Computed values

| formula | space group | functional | single-crystal elastic constant C44 [GPa] | polycrystalline Poisson's ratio ν (Hill average) | polycrystalline longitudinal sound velocity [km s⁻¹] | speed of sound (shear waves, polycrystal) [km s⁻¹] | θD^el [K] |
|---|---|---|---|---|---|---|---|
| Au2SbTe | P-6m2, no. 187 | MACE-MPA-0 (machine-learned potential) | 13.48 | 0.435 | 3.130 | 1.058 | 122.5 |
| Ba2CaSb2Sr | P-4m2, no. 115 | optB88-vdW | 6.71 | 0.314 | 3.059 | 1.593 | 155.7 |